| formula | symmetry | case | method | surface energy [J/m²] |
|---|---|---|---|---|
| Al5AsP4 | Cmc21 | (010) surface | r²SCAN | 0.88 |